Al4ZrCa (#216) by r2SCAN meta-GGA => unscreened plasma energy of the conduction electrons 3.28 eV, first (lowest) plasmon energy 14.78 eV, percentage of solar radiation absorbed by an opaque slab 45 %, luminous transmittance T_lum for a 10 nm thin film 13 %, average interband ε₂ between 800 and 2500 nm 26
BaSiP2 (I-42d) by r²SCAN+rVV10 shifted to the HSE06 gap => long-wavelength index of refraction 2.99, electronic contribution to the dielectric constant 8.96, index of refraction n for 589 nm light 3.40, optical birefringence (λ → ∞) 0.318, 589 nm birefringence 0.414, photon energy hν at the 1 per micron onset of direct absorption 2.36 eV
Sn4RuCa (#140) by r2SCAN meta-GGA => unscreened plasma energy of the conduction electrons 2.08 eV, minimum unscreened plasma energy over polarizations 1.69 eV, first (lowest) plasmon energy 14.55 eV, percentage of solar radiation absorbed by an opaque slab 46 %, luminous transmittance T_lum for a 10 nm thin film 27 %, width of the hyperbolic frequency range 0.00 eV
Mn3Tl4Cl10 (#139) by r²SCAN+U+rVV10 => conduction-band density-of-states effective mass 1.7 m_0, conduction band effective density of states Nc at room temperature 5.3e+19 cm⁻³, spacing of the two lowest conduction bands in the spin channel of the CBM 0.00 eV, hole effective mass 5.8 m_0, valence band DOS mass 4.6 m_0, effective valence band density of states (300 K) 2.5e+20 cm⁻³
LaTlO (#129) by r2SCAN meta-GGA => La 4f orbital occupancy per atom 0.2, lanthanum 4f band centre (filled states only, Fermi level at zero) -3.74 eV, O 2p orbital occupancy per atom 4.6, oxygen 2p band centre (filled states only, Fermi level at zero) -4.74 eV
VP4O12 (#15) by HSE06 hybrid DFT => calculated Eg 2.90 eV
Sn3InMg (#40) by r2SCAN meta-GGA => 5s-projected local density of states at the Fermi level per eV per indium atom 0.044, 5p-projected local density of states at the Fermi level per eV per indium atom 0.32, 5s-projected local density of states at the Fermi level per eV per tin atom 0.041, 5p-projected local density of states at the Fermi level per eV per tin atom 0.40
CoFe3La2 (#166) by r2SCAN meta-GGA => Vzz at the La nucleus -2.30 ×10²¹ V/m², electric field gradient asymmetry η at the lanthanum nucleus 0.00, La quadrupolar coupling constant CQ (absolute value) 11.5 MHz, La NQR frequency ν_NQR (highest line) 2.46 MHz, Vzz at the Co nucleus -1.00 ×10²¹ V/m², electric field gradient asymmetry η at the cobalt nucleus 0.00